DFT results

LiCoSc2 in Fm-3m, on the lattice of LiRhSc2; SevenNet-0 (machine-learned potential); lowest optical phonon at the zone centre (negative if imaginary): 57.38 cm⁻¹
WZ InP, at a pressure of 1.5 GPa; Vashishta (force field); lowest optical phonon at the zone centre (negative if imaginary): 65.93 cm⁻¹